DFT results

formula, symmetry, system, functional, result
zinc-blende gallium arsenide, "F4̄3m, No. 216", "silicon at an interstitial site (Siᵢ), net charge +2 e", DFT (r2SCAN), on-site force constant of Si (in any direction) 6.3 eV/Å²
alpha-Al2O3, R-3c, "Si on Al's site, charge +1", DFT (PBEsol), on-site force constant of Si (softest direction) 25.8 eV/Å²; on-site force constant of Si (intermediate direction) 28.2 eV/Å²; on-site force constant of Si (stiffest direction) 28.2 eV/Å²